Computed values

ordered Sc0.4In0.4Al0.2N in R-3m, at 3 gigapascals by r²SCAN (remark: without LO-TO splitting) → highest optical phonon frequency at Γ 691 cm^-1
GaAcF6 in R-3m by GGA-PBEsol → heat of formation -3.4 eV/atom
PbMg2S3 in P-3m1 by HSE → calculated bandgap energy 1.8 eV
AlAg2BS4 in I-4, +0.75% biaxial strain parallel to (001) by r²SCAN (remark: without LO-TO splitting) → highest optical phonon frequency at Γ 602 cm^-1